{"formula": "Nb(CH3)3Cl2 + SiF2 → Nb(SiClF2)(CH3)3Cl (insertion, gas phase)", "xc": "ωB97X-D3(BJ)", "Hirshfeld charge on the Nb in the product [e]": 0.69, "Hirshfeld charge on the Si in the product [e]": 0.32}